Ir1 Li2 Si3 (space group P63/mmc), neutral antisite Si on the Li sublattice, supercell size: 36 atoms by AM05 → density of states within about 0.4 eV of the Fermi energy 0.195 states/eV per atom
palladinite (palladium oxide), neutral F in an interstitial position, supercell size: 32 atoms, chemical potential limit: O-rich by vdW-DF2 (remark: doubtful: it includes the strain energy of another functional's geometry) → formation energy E_f 0.47 eV
(100)-oriented Sb1 Sc4 Te3 surface (space group I4/mmm), 11.6 Å slab by r2SCAN+SOC (remark: doubtful: it includes the strain energy of another functional's geometry) → surface energy per unit area 0.36 J m⁻²
(10-10)-oriented Ga4 Ge2 In3 surface (space group P-62m), 12.5 Å slab by SG4 → WF 3.89 eV
La3 P2 Pt3, slab model of the (001) surface, ~8 Å thick, indexed on the ordered crystal's axes, outermost Pt replaced by Ag by optB86b-vdW → density of states within about 0.2 eV of the Fermi energy 0.671 states/eV per atom
(110)-oriented Co1 Nb2 Rh1 surface (space group P4/mmm), 7.9 Å slab by r2SCAN+rVV10 → WF 4.26 eV
Al3 Ru2 (space group I4/mmm), Li atom occupying a Ru lattice site, 1/18 substitution by MACE-MPA-0 (machine-learned potential) → substitution energy 1.37 eV
Au1 In1 Te2 (space group I-42m) by PBEsol → volume 33.0 Å3/atom
Ag1 Ca3 S8 Y3 (space group R-3m), neutral S vacancy (5-fold site), supercell size: 30 atoms by r2SCAN → theoretical maximum bandgap in the neighbourhood of the Fermi energy 0.480 eV, theoretical HOMO-LUMO energy gap ΔE_HL 0.480 eV
Cu5 Mg1, slab model of the (110) surface, slab thickness ca. 10 Å, Miller indices {311} in the underlying cubic lattice, Pd substitution at the outermost Cu positions by PBEsol → average nearest-neighbor distance ⟨d_NN⟩ 2.501 Å, vertical height h between the lowest and highest atoms 8.906 Å, minimum distance d_min from a substitution site to any atom in the rest of the slab 2.513 Å
(110)-oriented Ag2 Ca1 Sr1 surface (space group P4/mmm), 8.0 Å slab by LDA (remark: doubtful) → density of states within about 0.2 eV of the Fermi energy 0.734 states/eV per atom
(010)-oriented F1 Hf1 S2 Tl1 surface (space group P21/m), 7.3 Å slab by HSE12 → ionization potential 6.58 eV
MgTlO6I (space group P312), (11-20) surface, 10.4 Å film by HSE06 → theoretical minimum direct band gap 2.052 eV
Pd3Ni, (0001) film, about 9 Å thick by PBEsol → total magnetic moment per atom 0.45 Bohr magnetons per atom
La1 Pd1 Si1 (space group I41md) by r2SCAN → volume 22.4 Å3/atom
Rb2LiVS4 (space group Fddd), (010) surface, 16.3 Å film by HISS → theoretical minimum direct band gap 2.541 eV